DFT results

## Si-doped Σ11 (332)[1-10] symmetric tilt grain boundary in bcc W, on the most open W site of the GB, 1 solute/0.94 nm²
r2SCAN results
remark: this method missed its lab check
segregation energy from a substitutional site in bulk W (negative if bound): -0.51 eV